DFT results

Calculations on a (110) slab of tetragonal Al₂SiS (I4̄2d) (15.7 Å thin film) with HSE yield an average distance from each atom to its closest neighbor of 2.385 Å, a separation of the film's two opposite outermost atomic planes of 14.55 Å and a minimum nearest-neighbour distance of 2.312 Å.

Calculations on N_O (next to 1 Ti) in tetragonal Sr₃Ti₂O₆ (I4/mmm) (x_N = 16.7%) with PBEsol+DMFT yield a maximum long-time d-shell magnetic moment in the paramagnetic phase of 0.305 μ_B and a largest instantaneous d-shell moment m_inst of 1.300 μ_B.

Calculations on rhombohedral Ti₃Mo₃PtAl (R3) with HSE yield a mean density of states in a window of roughly ±0.4 eV centred on E_F of 0.646 states/eV per atom.

With GGA-PBEsol, we obtain for a (112̄0) slab of hexagonal RbNiBr₃ (P6₃/mmc) (10.9 Å thin film) (remark: not the ground state) an electron affinity (EA) of 4.9 eV.

Calculations on Sc substituting for Ir in IrGe4 (P3121) (11.1% Sc) with r²SCAN yield a unit-cell parameter a of 6.297 Å, a lattice parameter c of 7.901 Å, a ⟨d⟩ from the doped site to its 8 NNs of 2.780 Å and a relative change in mean atomic volume of 2.119 %.

Calculations on tetragonal TiTaSn (I4/mmm) with r²SCAN yield a theoretical E_gap of 0.0 eV.

Calculations on Zr_Ta (site 2 of 3) in tetragonal TiTa₃Mo₄ (P4/mmm) (substitution level 1/12) with GGA-PBEsol yield a mean density of states in a window of roughly ±0.4 eV centred on E_F of 1.028 states/eV per atom.

Calculations on Ru2Co4NiPtAl8 (I4/mmm) with GGA-PBEsol yield a mean density of states in a window of roughly ±0.4 eV centred on E_F of 0.421 states/eV per atom, an alloy formation enthalpy from the P4/mmm parent compounds RuCo₂NiAl₄ and RuCo₂PtAl₄ of -1.967 meV per atom, a VRH shear modulus G of 105.6 GPa, a Young's modulus (Voigt–Reuss–Hill average) of 268.7 GPa, a highest Γ-point phonon frequency of the simulation cell of 449.3 1/cm and a polycrystalline Poisson's ratio ν (Hill average) of 0.273.

Calculations on a (100) slab of tetragonal Mn₂Hg₅ (P4/mbm) (4.9 Å thin film) with GGA-PBEsol (remark: doubtful) yield a spin polarisation of the electronic states near the Fermi level of -35.30 %.

With MS-PBEl, we obtain for the (010) surface of Ge5S2SeTe2 (Cm) (7.9 Å film) an ionisation energy of 4.7 eV.

Calculations on a neutral Ta vacancy in HfZrTa4 (F-43m) (24-atom cell) with GGA-PBEsol yield a mean density of states in a window of roughly ±0.4 eV centred on E_F of 1.295 states/eV per atom.

Calculations on a (110) film of Sc4PdIn3 (about 9 Å thick (on the ordered crystal's own axes)) with HSE12s yield a theoretical E_gap of 0.0 eV.

Calculations on neutral Mnᵢ in rhombohedral HgMnO₃ (R3̄) (30 atoms per supercell) with r2SCAN+rVV10 (remark: doubtful: the moment doesn't fit the electron count, so bands are partly filled on this k-mesh) yield a total spin magnetic moment of the cell of 3.252 μ_B and a max. atomic spin moment m_s of 4.165 μ_B.

Calculations on orthorhombic Mg₅Rh₆Cu (Immm) with r2SCAN+SOC yield a mean density of states in a window of roughly ±0.4 eV centred on E_F of 0.798 states/eV per atom.

Calculations on a (110) slab of monoclinic Pb₃Sn₂Se₂Te₃ (C2/m) (8.3 Å thin film) with PET-OMAD-S (machine-learned potential) yield an E_surf of 0.4 J/m^2.

With MACE-MPA-0 (machine-learned potential), we obtain for a (110) slab of monoclinic Fe₅Ga (C2/m) (10.4 Å thin film) an E_surf of 2.5 J/m^2.

Calculations on cubic SnZn₃S₄ (P4̄3m) with HSE (remark: doubtful: the cell is unstable against strain in DFT) yield a C11 of 76.98 GPa, a C12 of 52.88 GPa and a C44 of -20.57 GPa.

With GGA-PBEsol, we obtain for tetragonal Ta₃CrC₄ (P4/mmm) a mean density of states in a window of roughly ±0.4 eV centred on E_F of 0.437 states/eV per atom, a spin polarisation of the electronic states near the Fermi level of 20.52 % and a max. atomic spin moment m_s of 1.692 μ_B.

With HSE, we obtain for Au substituting for Cd in CdZn3STe3 (Pm) (1 in 4) a theoretical widest band gap in the vicinity of the Fermi level of 1.715 eV and a theoretical energy separation between the highest filled and lowest empty states of 0.000 eV.

Calculations on the (11-20) surface of Na2AgAuTe2 (P-6m2) (9.3 Å film) with GGA-PBEsol yield an ionisation energy of 5.2 eV.

Calculations on a (101̄0) slab of hexagonal TiNi₂ (P6₃/mmc) (8.1 Å thin film) with GGA-PBEsol yield a work function φ of 4.2 eV.

Calculations on monoclinic PbCd₂Se₃ (C2/c) with HSE yield a V/N of 25 A^3/atom.

Calculations on a neutral Bi vacancy in Cs2BiCl5 (I4mm) (32-atom cell, from the pure elements) with GGA-PBEsol yield an E_form of 4.6 eV.

Calculations on a (100) slab of tetragonal Ga₂Sn₂Bi (P4/mbm) (12.8 Å thin film) with r²SCAN (remark: doubtful) yield a mean density of states in a window of roughly ±0.2 eV centred on E_F of 0.364 states/eV per atom.

With GGA-PBEsol, we obtain for neutral Va_Rh in tetragonal RhPt (P4/nmm) (32-site supercell, μ_Rh at the Rh-rich limit) an E_form of 1.5 eV.

Calculations on the (100) surface of Mg6AuZn (I4/mmm) (6.8 Å film) with r²SCAN yield an E_surf of 0.8 J/m^2.

With HSE12s, we obtain for a (001) slab of monoclinic KNaZnSe₂ (C2/c) (10.8 Å thin film) a theoretical smallest direct gap of 2.865 eV.

Calculations on Cd substituting for Sn in Y3SnC (Pm-3m) (1 in 8) with optPBE-vdW yield a mean density of states in a window of roughly ±0.4 eV centred on E_F of 0.402 states/eV per atom.

With HSE, we obtain for a (010) slab of orthorhombic CaPtSi (Pnma) (6.5 Å thin film) a theoretical E_gap of 0.0 eV.

Calculations on a (100) slab of tetragonal Cd₂SnSiAs₄ (I4̄) (6.0 Å thin film) with GGA-PBEsol yield an electron affinity (EA) of 3.8 eV.

Calculations on orthorhombic Cd₂HgSe₂Te (Imm2) with PET-OMAD-S (machine-learned potential) yield a K_0 of 47 GPa.

With HSE06+D3(BJ), we obtain for Zn_Al (site 2 of 4) in monoclinic Al₂PN (Cm) (x_Zn = 5.56%) a theoretical widest band gap in the vicinity of the Fermi level of 2.254 eV, a theoretical energy separation between the highest filled and lowest empty states of 0.000 eV, a total spin magnetic moment of the cell of 0.997 μ_B and a max. atomic spin moment m_s of 0.146 μ_B.